PdNi2Al3 [P4/mmm] was studied in SevenNet-l3i5 (machine-learned potential), where its mean atomic volume equals 13 Å3/atom.
Al3NPAs [Imm2] ((001) biaxial strain, ε = -1%) was studied in vdW-DF3-opt2, where its mean atomic volume equals 17 Å3/atom.